r2SCAN+rVV10 gives clean beta-phase Ga2O3(010) substrate after C2H6 adsorption (coverage 0.73 × 10¹⁴ cm⁻², molecular state) (remark: the surface is metastable, as it has a lower form) a minimum non-bonding separation of adsorbate C from surface Ga of 2.73 Å, a largest Δd(C-H) on adsorption of 0.013 Å and a largest C-C bond length change, adsorbed minus free molecule of -0.001 Å.